First-principles data

- ordered K0.25Na1.75BaMgP2O8 (P1): r²SCAN energy above competing phases 2 meV/atom
- YPd intermetallic (Cmcm), elements: metals: r²SCAN (remark: another defect is cheaper) energy of the cheapest swap of two unlike atoms 4.89 eV
- In2Cr2Ti4N5 (P-3m1): r²SCAN net moment 0.00 μB per atom
- PtAl3 intermetallic (Pnma): r²SCAN energy of formation -0.70 eV per atom
- cesium hafnium nitride (CsHf12N15) (P-62m): r²SCAN shear modulus 43 GPa, Young's modulus 112 GPa
- Cd4TeSeS2 (I-42m): HSE06 computed least direct gap 1.59 eV
- SrCa2SbBO3 (P63/mmc): r²SCAN net moment 0.00 μB per atom
- CeGe7O16 (C2): HSE06 computed band gap 4.43 eV
- Ti2CuGa5 intermetallic (P4/mmm): r²SCAN density 7.18 g/cm³, energy above competing phases -14 meV/atom, cohesive energy 3.85 eV/atom, states at Fermi level 0.26 per eV per atom
- cesium gallium thorium telluride (CsGa3Th3Te3) (C2/m): r2SCAN+rVV10 bulk modulus 41 GPa
- SnHPO3 (P-3): r²SCAN density 3.07 g/cm³, energy above competing phases 39 meV/atom, cohesive energy 4.51 eV/atom
- Ga11AlO18 (P3), interstitial H: the study of a defect in DD-RSH-CAM (with r2SCAN's lattice and size correction) defect's donor level by DD-RSH-CAM, below the conduction-band bottom 0.17 eV, defect's acceptor level by DD-RSH-CAM, above the valence-band top 6.00 eV, defect's deepest level by DD-RSH-CAM, from the nearer band edge 0.17 eV, formation energy of interstitial H⁺ at the valence-band top, from H2 gas, by DD-RSH-CAM -3.09 eV
- calcium beryllium nitride (Ca2BeN2) (Ibam): r²SCAN density 3.19 g/cm³, energy above competing phases 138 meV/atom, cohesive energy 4.51 eV/atom
- CaFe4Pt2 (P42/mnm), (211) surface: r²SCAN surface energy 1.62 J/m²
- TaOsIr intermetallic (Pnma): r²SCAN bulk modulus 275 GPa
- InSi2N3 (Cmc21): r²SCAN volume 11.5 Å³ per atom
- cesium lead tin oxide (Cs8Pb7SnO12) (P1), gap: G0W0: G0W0@r2SCAN computed least direct gap by G0W0, before the exciton 3.91 eV
- lanthanum manganese silicide (LaMnSi) (Pnma), (101)-oriented surface: RPBE adsorption energy of whole N2 in RPBE -1.46 eV
- Cu16CdZn7Si7PoTe32 (P-42m): HSEsol computed band gap 1.07 eV
- ScTaFe4 (P-6m2): r²SCAN volume 14.0 Å³ per atom
- actinium ruthenium oxide (AcRuO3) (Pnma): r²SCAN energy of formation -2.37 eV per atom
- mercury titanium telluride (HgTiTe2) (P63/mmc): r²SCAN energy of formation -0.57 eV per atom
- ruthenium tantalum oxide (RuTaO5) (P21/c): r²SCAN volume 11.3 Å³ per atom
- gallium tantalum fluoride (GaTaF6) (P1): r²SCAN density 4.77 g/cm³, energy above competing phases 29 meV/atom, cohesive energy 5.06 eV/atom
- KNaSbAsF10 (P1): r2SCAN+rVV10 net moment 0.00 μB per atom
- CsTh2As3 (P-3m1): rev-vdW-DF2 energy of formation -1.11 eV per atom
- praseodymium neodymium fluoride (PrNdF6) (C2): HSE06 (remark: 4f levels left out) computed least direct gap 9.99 eV
- hafnium zirconium phosphide (HfZr2P) (P42/n), (120)-oriented surface: r²SCAN surface energy 1.92 J/m²
- bismuth gallium sulfide (Bi3GaS6) (P21/m): r2SCAN+rVV10 net moment 0.00 μB per atom
- Ni3RhAs4Se4 (P1), (010) surface: r²SCAN surface energy 0.59 J/m²
- hafnium tantalum phosphide (HfTaP2) (Pmmn), (001)-oriented surface: r²SCAN surface energy 1.20 J/m²
- lanthanum bismuth gallium oxide (La2Bi3Ga3O12) (P63): HSE06 computed least direct gap 4.54 eV, computed band gap with spin-orbit coupling 4.27 eV, density 6.44 g/cm³, energy above competing phases 37 meV/atom